Simulation summary

Task: estimate the HSE06 result for Zn4Si3GeO12 [P-1, no. 2] (under 10 GPa pressure).
Answer: calculated bandgap energy 5.8 eV

Q: What does r²SCAN+D4 give for C18H14O2Se2 [P-1, no. 2] ((001) plane strained biaxially by +3%, remaining dimensions unchanged)?
A: The calculated bandgap energy is 0.9 eV.

Task: estimate the rev-vdW-DF2 result for NbV2S2Se4 [P3m1, no. 156] (ferromagnetic configuration).
Answer: calculated bandgap energy 0.0 eV

Task: estimate the r²SCAN+SOC result for Hf2Zr2NbN5 (hafnium zirconium niobium nitride) [R-3m, no. 166].
Answer: calculated bandgap energy 0.0 eV

Q: What does TPSSh give for Mg5ZnSe3Te3 [P3m1] (+0.75% biaxial strain in the (11-20) plane)?
A: The calculated bandgap energy is 2.4 eV.

Q: What does PBEsol+DMFT give for intermetallic La2Co2ZnCd [P-3m1, no. 164] (constrained to the La2Pd2ZnCd lattice)?
A: The calculated bandgap energy is 0.0 eV.

Q: What does HSE06 give for KNaCu2C4 [P4/mmm]?
A: The calculated bandgap energy is 2.6 eV.

Task: estimate the HSE06 result for Cr4Fe2AlGa [Pmmn] (-3% biaxial strain in the (010) plane).
Answer: calculated bandgap energy 0.0 eV

Task: estimate the r2SCAN result for C11b Cr2Al [I4/mmm] (+1% uniaxial strain along [001]).
Answer: calculated bandgap energy 0.0 eV

Q: What does HSE06+D3(BJ) give for C20H12F2N4O4 [C2/c, no. 15] ((100)-plane biaxial strain: +0.5%)?
A: The calculated bandgap energy is 2.5 eV.

Task: estimate the PBEsol result for V3Cr2C2N3 [R3m, no. 160].
Answer: calculated bandgap energy 0.0 eV

Task: estimate the r2SCAN result for A-gadolinium oxide (shear strain of +5.4% between the [11-20] and [1-100] directions).
Answer: calculated bandgap energy 4.1 eV
Experiment gives unstrained Gd2O3 (Ia-3) a band gap of 5.3 eV (approximate).

Task: estimate the HSE06 result for 211 MAX phase Hf2AlC.
Answer: calculated bandgap energy 0.0 eV

Task: estimate the HSE12 result for CdZn2STe2 [C222].
Answer: calculated bandgap energy 0.9 eV

Task: estimate the PBEsol result for HgSn4S2Te3 [I4/mmm, no. 139].
Answer: calculated bandgap energy 0.0 eV

Task: estimate the PBEsol result for V2CrMo3Mn6 [I4mm] (at 3 GPa).
Answer: calculated bandgap energy 0.0 eV